DFT results

amorphous InGaZnO4 of low density (5.53 g/cm³), In atom (with a share of the trapped electrons; neighbours O at 2.14, 2.21, 2.30 and 2.42 Å; nearest metal Zn at 2.61 Å; 4.13 Å from the defect) at an O vacancy holding one H (charge -1; as H on metal; the missing O was bonded to 1 Ga and 2 Zn; nearest metals Ga at 1.6 Å, Zn at 2.4 Å, Zn at 2.8 Å, Zn at 3.3 Å and Ga at 3.3 Å); HSE06 ΔSCF on r²SCAN geometries (remark: not checked against measurements; a learned potential made the glass; metals trap two of the electrons, and in HSE06 such forms are almost never as stable as charge +1; without the cell's charged background, about 0.2 eV higher per unit of positive charge); In 3d BE shift vs. mean In BE of the defect-free film -0.01 eV